DFT results

When TaNbW$_{2}$S$_{4}$Se$_{4}$ [P$\bar{6}$m2] (-0.8% biaxial strain in the (0001) plane) is calculated with PBE+D3(BJ), the volume per atom is 19.0 Å³ per atom. When Ta$_{2}$NbW$_{2}$C$_{5}$ [R$\bar{3}$m] (+1.5% biaxial strain in the (0001) plane) is calculated with PBEsol, the cell length a is 3.161 angstrom, the lattice parameter c is 37.74 angstrom, the density ρ is 13.46 g/cm^3, the ⟨d$_{NN}$⟩ is 2.203 angstrom, the min. C–1NN distance is 2.173 angstrom and the largest C–ligand distance in the first coordination shell is 2.242 angstrom. When LiCu$_{2}$P$_{2}$ [I4/mmm] is calculated with PBEsol, the ρλ product along [001] is 16.40 10⁻¹⁶ Ω m². When a two-dimensional crystal of SrBi$_{2}$O$_{4}$ (-0.75% biaxial strain in its plane) is calculated with PBE, the conduction-band effective mass is 0.81 m0. When SnSi7 [P-43m] is calculated with LDA, the bulk modulus B$_{0}$ is 87 GPa. We ran LDA on ordered PbTe$_{0.75}$Se$_{0.25}$ [Pm$\bar{3}$m] (+1% uniaxial strain along [110]) and found that its theoretical E$_{gap}$ is 0.00 eV. When ordered NbW$_{0.5}$Mo$_{0.5}$ [P2/m] (-1.2% biaxial strain in the (100) plane) is calculated with r2SCAN, the volume per atom is 16.6 Å³ per atom. We ran PET-OMAD-S (machine-learned potential) on hexagonal WO3 [P6/mmm] and found that its G$_{H}$ is 111.2 GPa, its Young's modulus (Voigt–Reuss–Hill average) is 275.7 GPa, its C$_{11}$ is 370.6 GPa, its C$_{12}$ is 86.04 GPa, its C$_{13}$ is 30.89 GPa and its C$_{33}$ is 567.8 GPa.